First-principles data

Mg6ZnVO8 (P4/mmm)
functional: Boltzmann equation in the hybrid HSE06
mean ratio of phonon linewidth to phonon frequency at 300 K from the Boltzmann equation with HSE06 force constants: 1.23 %